Ca5Sn2As6 (Pbam), C replacing As (CAs) by a hydrogen-like model (on r2SCAN+rVV10's band mass) (remark: a hydrogen-like estimate) -> depth of C's deepest level 0.01 eV, C's acceptor level above the valence-band top 0.01 eV